Computed values

GGA-PBEsol run on tetragonal SrSe3 (space group P-421m) finished: θ_D^el = 248.6 K
SevenNet-0 (machine-learned potential) run on orthorhombic Cr2TiHf2N5 (space group Imm2) finished: Hill shear modulus = 73.27 GPa, Young's modulus (Voigt–Reuss–Hill average) = 199.8 GPa, Hill-averaged Poisson ratio = 0.363, longitudinal wave velocity of the polycrystalline aggregate = 6.035 km/s, transverse sound velocity v_t of the polycrystalline aggregate = 2.798 km/s, θ_D^el = 431.6 K